Calculated properties

When an interstitial O2 molecule in amorphous InGaZnO4 of low density (4.75 g/cm³) (at a site beside a void where it rests at charge 0 as a triplet O2 molecule, with O bonded to no metal, and O bonded to Zn at 2.49 Å) is calculated with DD-PBE0 (remark: a learned potential made the glass; not checked against measurements, and a related check on crystals missed; one site in one model), the defect correlation energy U_eff is 0.87 eV.